Calculated properties

compound & system & functional & remark & result \\
\hline
CHCHCCCHCHCCH adsorbed on Rh(100) & - & rev-vdW-DF2 & - & net adsorbate charge (Bader partitioning of the electron density) -0.88 e; adsorption-induced work function change at a coverage of one adsorbate per 1.16 nm² -0.75 eV; highest harmonic vibrational frequency of the adsorbate 3060 cm⁻¹ \\
SiF₃ adsorbed on Si-terminated IrSi(011) (axes b < a < c) precovered with 10.2 F per nm² & A = 1.57 nm² & rev-vdW-DF2 & the surface itself rearranges; the layer rearranges into a lower form than its reference; an adsorbed state may be short-lived; the layer has a lower arrangement that the search missed; the search may have missed a lower arrangement of the layer; may include a further rebuilding of the surface & net adsorbate charge (Bader partitioning of the electron density) 0.27 e; change in work function due to adsorption 0.09 eV; highest harmonic vibrational frequency of the adsorbate 917 cm⁻¹ \\
IrCp(CO)2 adsorbed on Ir(111) precovered with 7.4 O per nm² & A = 1.61 nm² & rev-vdW-DF2 & - & net adsorbate charge (Bader partitioning of the electron density) 0.24 e; change in work function due to adsorption -1.05 eV; highest harmonic vibrational frequency of the adsorbate 3164 cm⁻¹ \\
SiH₂Cl₂ adsorbed on GaAs(110) with one OH on each top Ga and one H on each top As & undissociated, 0.74 molecules/nm² & r2SCAN+rVV10 & the surface is metastable, as it has a lower form; at best metastable, as a reacted form is lower in r2SCAN+rVV10 & Bader net charge on the adsorbed molecule or its fragments 0.00 e; vacuum level shift upon adsorption 0.60 eV \\
SiH₂Cl₂ on Si-terminated NbSi₂(10-12) with 13.7 preadsorbed Si atoms per nm² & A = 1.53 nm² & rev-vdW-DF2 & the layer has a lower arrangement that the search missed & net adsorbate charge (Bader partitioning of the electron density) -0.05 e; change in work function due to adsorption -0.08 eV; highest harmonic vibrational frequency of the adsorbate 2215 cm⁻¹ \\
Mo((CH3)3CN)2(N(CH3)2)2 adsorbed on Mo(321) precovered with 5.4 Si per nm² & 1.67 nm² cell & rev-vdW-DF2 & - & net adsorbate charge (Bader partitioning of the electron density) -1.85 e; change in work function due to adsorption -1.17 eV; highest harmonic vibrational frequency of the adsorbate 3122 cm⁻¹ \\
NH₂NH on Cp-precovered Ru(10-15) (1.8 Cp/nm²) & A = 1.69 nm² & rev-vdW-DF2 & - & net adsorbate charge (Bader partitioning of the electron density) -0.33 e; change in work function due to adsorption -0.42 eV; highest harmonic vibrational frequency of the adsorbate 3357 cm⁻¹ \\
AlClI on the Al-terminated (100) surface of NiAl & - & rev-vdW-DF2 & some starts fell apart, so it may be short-lived & net adsorbate charge (Bader partitioning of the electron density) -0.79 e; adsorption-induced work function change at a coverage of one adsorbate per 1.0 nm² 0.68 eV; highest harmonic vibrational frequency of the adsorbate 506 cm⁻¹ \\
atomic H adsorbed on Si-terminated TaSi2(10-12) precovered with 5.2 Cl per nm² & 1.53 nm² cell & rev-vdW-DF2 & - & net adsorbate charge (Bader partitioning of the electron density) -0.61 e; change in work function due to adsorption 0.07 eV; highest harmonic vibrational frequency of the adsorbate 1984 cm⁻¹ \\
SiH(NMe2)3 adsorbed on hydroxylated bixbyite In2O3(111), with 3.4 bridging OH per nm² & coverage 0.56 per nm², intact & r2SCAN+rVV10 & at best metastable, as a reacted form is lower in r2SCAN+rVV10 & Bader net charge on the adsorbed molecule or its fragments 0.09 e; vacuum level shift upon adsorption -0.43 eV \\
Al(C₂H₅)₃ adsorbed on Al-terminated γ-TiAl(110) precovered with 6.6 I per nm² & A = 1.37 nm² & rev-vdW-DF2 & the surface itself rearranges; may include a further rebuilding of the surface & net adsorbate charge (Bader partitioning of the electron density) -0.06 e; change in work function due to adsorption 0.21 eV; highest harmonic vibrational frequency of the adsorbate 2980 cm⁻¹ \\
CCHCHCHCC* on Si-terminated tetragonal WSi₂(112) precovered with 14.5 Si*/nm² & A = 1.24 nm² & rev-vdW-DF2 & the surface itself rearranges; the layer rearranges into a higher form than its reference, and a lower one may exist; the search may have missed a lower arrangement of the layer & net adsorbate charge (Bader partitioning of the electron density) -3.49 e; change in work function due to adsorption -0.26 eV; highest harmonic vibrational frequency of the adsorbate 3068 cm⁻¹ \\
EtOH adsorbed on GaN(0001), with three F for every four top Ga atoms & undissociated, 0.95 molecules/nm² & r2SCAN+rVV10 & the slab has an unscreened polarization field; a bond of the surface opens & Bader net charge on the adsorbed molecule or its fragments 0.13 e; vacuum level shift upon adsorption -0.41 eV \\
atomic N adsorbed on bare Si(111), with adatoms and rest atoms (2×2) & surface concentration 0.65E14 cm-2 & r2SCAN+rVV10 & some Bader basins are ill defined & Bader net charge on the adsorbed molecule or its fragments -2.16 e \\
Cu(hfac)(cod) adsorbed on Al-terminated θ-CuAl2(001) precovered with 21.9 Cu per nm² & 1.83 nm² cell, cod: 1,5-cyclooctadiene, hfac: hexafluoroacetylacetonate & rev-vdW-DF2 & the surface itself rearranges; the layer rearranges into a lower form than its reference; an adsorbed state may be short-lived; it may split as it lands; the layer is metastable & net adsorbate charge (Bader partitioning of the electron density) -0.49 e; change in work function due to adsorption -0.56 eV; highest harmonic vibrational frequency of the adsorbate 3065 cm⁻¹ \\
ZnEt2 adsorbed on hydroxylated monoclinic ZrO2(001), with 7.5 bridging OH per nm² & undissociated, 0.93 molecules/nm² & r2SCAN+rVV10 & - & Bader net charge on the adsorbed molecule or its fragments -0.02 e; vacuum level shift upon adsorption 0.12 eV \\
HF adsorption on the Ru/Si-terminated CsCl-type RuSi(110) surface bearing 14.4 F per nm² & A = 0.97 nm² & rev-vdW-DF2 & the surface itself rearranges; the layer rearranges into a lower form than its reference; an adsorbed state may be short-lived; the layer has a lower arrangement that the search missed; the search may have missed a lower arrangement of the layer; may include a further rebuilding of the surface; the layer is metastable & net adsorbate charge (Bader partitioning of the electron density) 0.03 e; change in work function due to adsorption -0.15 eV; highest harmonic vibrational frequency of the adsorbate 3279 cm⁻¹ \\
CO adsorbed on the clean InAs(110) surface & undissociated, 0.64 molecules/nm² & r2SCAN+rVV10 & - & Bader net charge on the adsorbed molecule or its fragments -0.01 e; vacuum level shift upon adsorption -0.14 eV \\
SiI₂N(CH₃)₂ on the Mo/Si-terminated (110) surface of tetragonal MoSi₂ & - & rev-vdW-DF2 & an adsorbate has partly split; some starts fell apart, so it may be short-lived & net adsorbate charge (Bader partitioning of the electron density) -0.41 e; adsorption-induced work function change at a coverage of one adsorbate per 1.25 nm² -0.27 eV; highest harmonic vibrational frequency of the adsorbate 3027 cm⁻¹ \\
CH₃NCH₂_ad on the mixed Co–Si termination of CoSi(100) already covered by Si adatoms at an areal density of 12.8 nm⁻² & A = 1.17 nm² & rev-vdW-DF2 & - & net adsorbate charge (Bader partitioning of the electron density) -1.35 e; change in work function due to adsorption -0.32 eV; highest harmonic vibrational frequency of the adsorbate 2984 cm⁻¹ \\
SiCl₄* on Ni/Si-terminated NiSi(111) bearing 0.6 pre-adsorbed 1,4-diisopropyl-1,4-diazabutadiene (iPr-dad) molecules per nm² & 1.54 nm² cell, iPr-dad: 1,4-diisopropyl-1,4-diazabutadiene & rev-vdW-DF2 & - & net adsorbate charge (Bader partitioning of the electron density) -0.06 e; change in work function due to adsorption 0.07 eV; highest harmonic vibrational frequency of the adsorbate 585 cm⁻¹ \\
atomic O adsorbed on Si-terminated NiSi2(111) precovered with 15.6 Si per nm² & 1.15 nm² cell & rev-vdW-DF2 & - & net adsorbate charge (Bader partitioning of the electron density) -1.63 e; change in work function due to adsorption -0.01 eV; highest harmonic vibrational frequency of the adsorbate 761 cm⁻¹ \\
N2H4 adsorbed on fluorinated β-Ga2O3(010), with 2.9 terminal F and 8.7 bridging F per nm² & coverage 0.73 per nm², intact & r2SCAN+rVV10 & the surface is metastable, as it has a lower form; a bond of the surface opens & Bader net charge on the adsorbed molecule or its fragments 0.26 e; vacuum level shift upon adsorption -0.45 eV \\
SiClCH₃(ads) on CoSi₂(110) with Co/Si termination & - & rev-vdW-DF2 & - & net adsorbate charge (Bader partitioning of the electron density) 0.14 e; adsorption-induced work function change at a coverage of one adsorbate per 1.21 nm² -0.21 eV; highest harmonic vibrational frequency of the adsorbate 3032 cm⁻¹ \\